monoclinic HfO2, complex of a fluorine-for-oxygen substitution and an oxygen vacancy defect (F_O–Vac_O), charge +1, on the O site with 4 Hf at 2.14 to 2.25 Å and the O site with 3 Hf at 2.04 to 2.14 Å, atom: F with 3 Hf at 2.15 to 2.28 Å and 6 O at 2.48 to 2.77 Å, part of the defect by PBEsol ΔSCF on r2SCAN geometries (remark: such values missed their lab check, which had only other elements) -> F 1s core-level shift with respect to F_O in the +1 charge state -0.08 eV
a-Al2O3 with OH coverage of 7.2 nm⁻², F atom (bonded to C; one of 6 alike) of intact adsorbed hexafluoroacetylacetone (enol), coverage 0.90 per nm² by HSE06 ΔSCF on r2SCAN+rVV10 geometries (remark: not checked against measurements; one small patch, and a learned potential made the glass; the surface is metastable, as it has a lower form) -> F 1s binding energy minus that of F bonded to C in gaseous hexafluoroacetylacetone at 1.34 Å from its non-hydrogen neighbor -0.91 eV
a-SiO2 with OH coverage of 4.1 nm⁻², F atom (bonded to Si of the surface) of reacted BF3 (split into BF2 (on O) and F (on Si)), coverage 0.69 per nm² by r2SCAN ΔSCF on r2SCAN+rVV10 geometries (remark: not checked against measurements; one small patch, and a learned potential made the glass; the surface is metastable, as it has a lower form; other products may be lower) -> F 1s XPS chemical shift referenced to the F atom bonded to B in the free BF3 molecule -1.51 eV, initial-state F 1s chemical shift referenced to B-bonded F in the free BF3 molecule 0.12 eV, final-state relaxation contribution to the F 1s chemical shift from fluorine bonded to boron in the free BF3 molecule -1.63 eV